Simulation summary

Within r²SCAN+rVV10, a (100) slab of CuAu-ordered InGaP₂ (space group P-4m2) is found to have a surface energy σ of 0.92 J m⁻².

Within r2SCAN, Sr₂Pd₂Zn₁₅ (space group R-3m) is found to have an average volume per atom of 16.4 A^3/atom.

Within AMSET (on r²SCAN's bands), alpha-Hf2O(PO4)2 (space group C2/m) is found to have a μ_n (photodiode) of 6.5 cm²/(V s) and a mobility μ_p of holes in the photodiode material of 2.9 cm²/(V s).

Within r2SCAN, a (001) slab of La₂IrAu (space group P2₁/m) is found to have a surface energy σ of 0.89 J m⁻².